First-principles data

r2SCAN meta-GGA gives SnRb2Cl2I4 (C2/m, no. 12) an average distance from the Sn site to its 2 nearest neighbors of 2.485 Å.